DFT results

With HSE06, we obtain for BiMg2VO6 (space group Pnma) an electronic part of the relative permittivity (ε_el) of 3.62, a refractive index n of 1.90, a n_max − n_min of 0.137, a normal-incidence reflectivity from ε_∞ of 0.097 and an electronic polarizability α_e of 14.7 Å³ per formula unit.
Calculations on Mg2HgTe3 (space group Cc) with HSE06 yield an electronic part of the relative permittivity (ε_el) of 6.36, a refractive index n of 2.52, a n_max − n_min of 0.034, a normal-incidence reflectivity from ε_∞ of 0.187 and an electronic polarizability α_e of 31.1 Å³ per formula unit.
With r²SCAN, we obtain for Na3Li3In2F12 (space group Ia-3d) an electronic part of the relative permittivity (ε_el) of 1.98, an ionic part of the relative permittivity of 3.85, a refractive index n of 1.41, a n_max − n_min of 0.000, a normal-incidence reflectivity from ε_∞ of 0.029 and an electronic polarizability α_e of 14.7 Å³ per formula unit.
With r2SCAN and HSE06, we obtain for Ba4PdTaO8 (space group Cmmm) an electronic part of the relative permittivity (ε_el) of 4.70, an ionic part of the relative permittivity of 14.0, a refractive index n of 2.17, a n_max − n_min of 0.010, a normal-incidence reflectivity from ε_∞ of 0.136 and an electronic polarizability α_e of 29.7 Å³ per formula unit.